First-principles data

MgZn2-type W₂Ni₃Si (-1% uniaxial strain along [0001]) was studied in DFT-PBE, where its theoretical bandgap equals 0.0 eV.